Calculated properties

GGA-PBEsol predicts that Zr3Sn in Fm-3m has an electronic density of states near the Fermi level (within about 0.2 eV) of 1.450 states/eV per atom and a mean Fermi speed of 2.308 10⁵ m/s.
GGA-PBEsol gives orthorhombic In3Ga in Cmmm (-3% biaxial strain parallel to (100)) a V/N of 23 Å³ per atom.